DFT results

Crystal	Symmetry	Functional	Remark	ΔHf [eV per atom]
GaSb₃STe₅	R3m, no. 160	optB88-vdW	-	-0.2
Ti₂Se₃	R3̄c, no. 167	PET-OMat-S (machine-learned potential)	-	-1.1
YGa2Si2	P-3m1	DFT-r2SCAN	-	-0.4
In₄AlP₃Sb₂	Imm2, no. 44	DFT-PBEsol	-	-0.1
YbCu₂Si₂	I4/mmm, no. 139	DFT-HSE06	-	-0.4
Na₂Hg₂TeSe	C2/m, no. 12	DFT-PBEsol	-	-0.5
TiPdAl	P6₃/mmc, no. 194	DFT (LDA)	doubtful: it includes the strain energy of another functional's geometry	-0.7
TiPtS₃Te	P3m1, no. 156	rVV10	-	-0.8
CdAl₄N₄Te	R3m, no. 160	DFT-PBEsol	-	-1.0
Hf₂OSe	R3m, no. 160	DFT-PBEsol	-	-1.6
Rb₂CaF₄	I4/mmm, no. 139	DFT-r2SCAN	-	-3.5
MnCdZnO₃	P3̄m1, no. 164	vdW-DF2	not the ground state	-1.4